At the DFT (PBEsol) level, TiZnCu$_2$S$_4$ (Pmn2$_1$) (remark: doubtful) shows an average electron effective mass of 1.52 m_e.
At the HISS level, InAlPt$_2$Ta$_2$ (P-4m2) (remark: doubtful) shows an average electron effective mass of 0.47 m_e.
At the OFR2 level, Ac$_2$O$_3$ (P-3m1) shows an average electron effective mass of 0.32 m_e.
At the r2SCAN meta-GGA level, Bi$_2$Si$_3$O$_9$ (P6$_3$/m) ((10-10) biaxial strain, ε = -1.5%) shows an average electron effective mass of 0.91 m_e.
At the LAK level, TiZr$_3$S$_8$ (P-43m) (remark: doubtful) shows an average electron effective mass of 1.03 m_e.
According to mTASK, InGeO3 (P-31m) has an average electron effective mass of 0.26 m_e.
According to rVV10, Ge$_6$H$_{22}$N$_2$O$_6$P$_2$ (P2$_1$/c) has an average electron effective mass of 0.89 m_e.
At the r2SCAN meta-GGA level, InF$_3$ (R-3c) ((0001) biaxial strain, ε = -1%) shows an average electron effective mass of 0.50 m_e.
At the DFT (PBEsol) level, AsSeF (P6$_3$mc) shows an average electron effective mass of 0.17 m_e.
At the DFT-LDA level, C$_4$Cl$_6$ (C2/m) (remark: doubtful: it relaxed to a cell whose proportions differ from the given one's by over 8%) shows an average electron effective mass of 1.24 m_e.
At the HSE06 hybrid DFT level, ZrAu$_3$NaTe$_4$ (P-42m) ((100) biaxial strain, ε = -3.6%) (remark: doubtful) shows an average electron effective mass of 0.71 m_e.
At the DFT (PBEsol) level, CuNa$_2$SbS$_4$ (I-42m) shows an average electron effective mass of 0.21 m_e.
At the r2SCAN meta-GGA level, InAl3P3Sb (Pmm2) (+2% uniaxial strain along [001], other dimensions held) shows an average electron effective mass of 0.31 m_e.
According to mBEEF, C$_6$H$_2$F$_4$O$_2$ (P2$_1$/c) has an average electron effective mass of 0.63 m_e.
According to r2SCAN+SOC, C24H56BiI9N4 (P-1) (+3% uniaxial strain along [010]) has an average electron effective mass of 4.03 m_e.
At the rVV10 level, SbSe$_2$ (C2/m) (biaxially strained by +2% in the (001) plane, cell otherwise fixed) shows an average electron effective mass of 0.14 m_e.